Calculated properties

r2SCAN run on Ge-Ce co-doped m-Hf0.5Zr0.5O2 (P21/c), 6.25 cat% Ge and 6.25 cat% Ce, unstressed, disorder represented by a single Hf14Zr14Ge2Ce2O64 quasirandom cell (remark: not checked against measurements) finished: energy relative to the polar orthorhombic Pca2_1 phase = -36.8 meV per formula unit
HSE06 on r2SCAN+rVV10 geometries run on antipolar orthorhombic (Pbca) HfO2 doped with 6.25 cat.% Ag, charge-compensated by oxygen vacancies on 4.69% of the O sites, unstressed, disorder represented by a single Hf30Ag2O61 quasirandom cell (remark: not checked against measurements) finished: energy relative to the polar orthorhombic Pca2_1 phase = -8.8 meV per formula unit
PBEsol run on cation-anion co-doped Hf0.5Zr0.5O2 (Y on 3.12% of metal sites, F on 1.56% of anion sites) in the antipolar orthorhombic Pbca phase, unstressed, disorder represented by a single Zr16Hf15YO63F quasirandom cell (remark: not checked against measurements) finished: energy relative to the polar orthorhombic Pca2_1 phase = -12.3 meV per formula unit
HSE06 on r2SCAN+rVV10 geometries run on monoclinic P21/c HfO2 with 12.5% cation-site Ho doping and 3.12% of O sites vacant for charge compensation, unstressed, disorder represented by a single Hf28Ho4O62 quasirandom cell (remark: not checked against measurements) finished: energy relative to the polar orthorhombic Pca2_1 phase = -43.1 meV per formula unit
PBEsol run on antipolar Pbca polymorph of ZrO2 co-substituted with aluminum (6.25% of metal sites) and silicon (3.12% of metal sites) and compensated by oxygen vacancies (1.56% of oxygen sites), unstressed, disorder represented by a single Zr29Al2SiO63 quasirandom cell (remark: not checked against measurements; the polar phase is strongly distorted) finished: energy relative to the polar orthorhombic Pca2_1 phase = 18.9 meV per formula unit
HSE06 on r2SCAN+rVV10 geometries run on S-doped monoclinic Hf0.5Zr0.5O2 (P21/c) with S on 1.56% of anion sites, unstressed, disorder represented by a single Hf16Zr16O63S quasirandom cell (remark: not checked against measurements) finished: energy relative to the polar orthorhombic Pca2_1 phase = -64.5 meV per formula unit
HSE06 on r2SCAN+rVV10 geometries run on barium and niobium co-doped o-HfO2 (Pbcn), dopant contents 3.12% Ba and 6.25% Nb of cation sites, unstressed, disorder represented by a single Hf29Nb2BaO64 quasirandom cell (remark: not checked against measurements) finished: energy relative to the polar orthorhombic Pca2_1 phase = -19.3 meV per formula unit
HSE06 on r2SCAN+rVV10 geometries run on tetragonal (P42/nmc) Hf0.75Zr0.25O2 with Ba on 3.12% of the cation sites and compensating vacancies on 1.56% of the O sites, stress-free, one quasi-random Hf23Zr8BaO63 cell (remark: the same calculation in r2SCAN+rVV10 missed its lab check; the tetragonal cell is distorted, and is tetragonal only on average) finished: energy relative to the polar orthorhombic Pca2_1 phase = 45.1 meV per formula unit
LDA run on monoclinic P21/c Hf0.75Zr0.25O2 with 6.25% cation-site Ga doping and 1.56% of O sites vacant for charge compensation, unstressed, disorder represented by a single Hf23Zr7Ga2O63 quasirandom cell (remark: not checked against measurements) finished: energy relative to the polar orthorhombic Pca2_1 phase = -42.3 meV per formula unit
LDA run on tetragonal ZrO2:Ca,Ta (P42/nmc, 6.25% Ca and 12.5% Ta relative to all cations), unstressed, disorder represented by a single Zr26Ta4Ca2O64 quasirandom cell (remark: the same calculation in r2SCAN+rVV10 missed its lab check) finished: energy relative to the polar orthorhombic Pca2_1 phase = 7.5 meV per formula unit
LDA run on tetragonal ZrO2:Sr,Nb (P42/nmc, 6.25% Sr and 12.5% Nb relative to all cations), unstressed, disorder represented by a single Zr26Nb4Sr2O64 quasirandom cell (remark: the same calculation in r2SCAN+rVV10 missed its lab check; the tetragonal cell is distorted, and is tetragonal only on average) finished: energy relative to the polar orthorhombic Pca2_1 phase = -0.6 meV per formula unit
PBEsol run on orthorhombic antipolar HfO2 (space group No. 61, Pbca) containing aluminum on 6.25% and tungsten on 3.12% of its cation sites, unstressed, disorder represented by a single Hf29Al2WO64 quasirandom cell (remark: not checked against measurements) finished: energy relative to the polar orthorhombic Pca2_1 phase = -2.3 meV per formula unit